PBE+D3(BJ) run on tetragonal In2Te5 in I4/m, tetragonal finished: bulk modulus K = 23 GPa